[PBEsol ΔSCF on r²SCAN geometries] rutile (TiO2), Re_Ti defect, charge +3, atom: Ti with 6 O at 1.88 to 2.10 Å, 3.7 Å from the defect (remark: such values missed their lab check, which had only other elements): core-level Ti 2p binding-energy shift (relative to the perfect crystal) = -0.08 eV
[r²SCAN ΔSCF] amorphous Al2O3 between TiN(001) electrodes with 5.2 more O per nm², Ti atom (bonded to 4 N at 1.98 to 2.17 Å and 2 O at 2.15 to 2.22 Å; 3.2 Å from the defect's centre; in the electrode's outer plane) at Al on N's site (2.1 Å into the amorphous Al2O3 from the electrode's outer plane) in a stack (remark: atoms' shifts narrowly missed their lab check; one small model of the interface; the stack has a lower, rebuilt form; includes a wider rearrangement of the stack; atoms move off their sites): core-level Ti 2p binding-energy shift (relative to the same atom without the defect) = -0.53 eV
[PBEsol ΔSCF on r²SCAN geometries] β-Ga2O3 (C2/m), Be on Ga's site next to Ti on Ga's site, charge 0, on the Ga site with 4 O at 1.84 to 1.87 Å and the Ga site with 6 O at 1.94 to 2.08 Å, atom: Ti with 6 O at 1.81 to 2.24 Å, part of the defect (remark: such values missed their lab check, which had only other elements; less sure, as charge may have moved towards the hole): core-level Ti 2p binding-energy shift (relative to Ti on Ga's site at charge +1) = -0.58 eV
[r²SCAN ΔSCF] stack of ZrO2 (monoclinic, (010) orientation) between TiN(001) electrodes with its oxygen content raised by 5.5 atoms/nm², Ti atom (bonded to 1 O at 2.05 Å and 5 N at 2.08 to 2.15 Å; bonded to the added O; 4.2 Å into the electrode from the electrode's other outer plane) at interstitial O (2.4 Å into the electrode from the electrode's outer plane) in a stack (remark: atoms' shifts narrowly missed their lab check; one small model of the interface; includes a wider rearrangement of the stack; atoms move off their sites): core-level Ti 2p binding-energy shift (relative to the same atom without the defect) = 0.11 eV
[HSE06 ΔSCF on r²SCAN geometries] wurtzite AlN (P63mc), Mg on Al's site next to Ti on Al's site, charge 0, atom: Ti with 4 N at 1.87 to 1.94 Å, part of the defect (remark: such values missed their lab check, which had only other elements): core-level Ti 2p binding-energy shift (relative to Ti on Al's site at charge +1) = -0.66 eV
[PBEsol ΔSCF on r²SCAN geometries] TiN(111)/orthorhombic Hf0.5Zr0.5O2/TiN(111) stack with 5.6 additional O atoms per nm², Ti atom (bonded to 5 N at 2.04 to 2.15 Å and 1 O at 2.23 Å; bonded to the added O; 2.3 Å into the electrode from the electrode's outer plane that the polarization points towards) at O on N's site (3.5 Å into the electrode from the electrode's outer plane that the polarization points towards) in a stack (remark: atoms' shifts narrowly missed their lab check; one small model of the interface; the oxide has a head-to-head domain wall): core-level Ti 2p binding-energy shift (relative to the same atom without the defect) = -0.05 eV, initial-state part of the Ti 2p shift (relative to the same atom without the defect) = -0.04 eV, final-state (screening) part of the Ti 2p shift (relative to the same atom without the defect) = -0.01 eV